With r2SCAN+D3(BJ)-ATM, we obtain for the (100) face of ZrTaN3 (Pnma, orthorhombic) (11.4-Å-thick slab) an ionization energy of 5.69 eV.
Calculations on Ba2AlNbO6 (P4/mmm, tetragonal) with TASK yield a calculated widest gap near the Fermi level of 0.994 eV and a calculated gap between filled and empty levels of 0.994 eV.